First-principles data

Task: estimate the r2SCAN+rVV10 result for CdSe(110) [F-43m] on InGaSb2(100) [P-4m2] [zincblende (110)] (remark: not checked against measurements).
Answer: ΔEv (CdSe relative to InGaSb2) -1.32 eV and ΔEc (CdSe relative to InGaSb2) -0.26 eV

Task: estimate the r2SCAN+rVV10 result for Os(0001) on ZnO(10−10) (wurtzite structure).
Answer: interfacial distance 2.20 angstrom

Task: estimate the r2SCAN+rVV10 with HSE06 band edges result for Fd-3m ZrW2(111) on Fdd2 PdF4(100) (remark: this method failed a lab check: a barrier's change between two metals on one substrate).
Answer: n-type Schottky barrier 1.39 eV and p-type Schottky barrier 1.57 eV

Task: estimate the r2SCAN+rVV10 with HSE06 band edges result for the Cr(110)–LiCl(001) interface.
Answer: n-type Schottky barrier 2.91 eV